Simulation summary

Within PBEsol+D3(BJ), a 2D sheet of ordered Mg0.5Zn0.5I2 (P2/m) (1L nanosheet) is found to have a VBM depth below vacuum of 6.26 eV. A 2D sheet of ordered Hf0.5Zr0.5S2 (C2/m) (2-layer slab) was studied in PBE+D3(BJ), where its VBM depth below vacuum equals 6.35 eV. Within GGA-PBEsol, a neutral Bi-on-Sb antisite (site 1 of 3) in a sheet of BiSb3Se6 (periodic cell with 20 atoms) is found to have a VBM depth below vacuum of 5.51 eV. A 2D sheet of Li2ReCl6 (lithium rhenium chloride) (R-3) (2-layer slab) was studied in LDA, where its VBM depth below vacuum equals 6.38 eV. Within HSE, a 2D sheet of Hf3ZrS4Se4 (Pm) (2-layer slab) is found to have a VBM depth below vacuum of 6.28 eV. The (11-20) surface of MgHgSe2 (P3m1) (6.4 Å film) was studied in PBE+D3, where its VBM depth below vacuum equals 5.69 eV. Within RPBE, a (100) slab of Li2LuCl5 (lithium lutetium chloride) (I4/m) (t_film = 4.0 Å) is found to have a VBM depth below vacuum of 6.44 eV. Within HSE06@PBE, a 2D sheet of ordered InSe0.5S0.5 (P3m1) (1L nanosheet) (remark: doubtful) is found to have a VBM depth below vacuum of 6.80 eV. Within HSE, a 2D sheet of ZrSnS4 (zirconium tin sulfide) (P2/m) (1L nanosheet) is found to have a VBM depth below vacuum of 7.17 eV. Within GGA-PBE, a 2D sheet of PbSe (lead selenide) (Cmcm) (3-layer slab) is found to have a VBM depth below vacuum of 4.41 eV. A (101) slab of Ba3In2O6 (barium indium oxide) (I4/mmm) (t_film = 8.2 Å) was studied in vdW-DF2, where its VBM depth below vacuum equals 4.60 eV. Within SCAN, the (111) surface of diamond cubic Si (Fd-3m) (15.7 Å film, hydrogen-capped) is found to have a VBM depth below vacuum of 4.94 eV.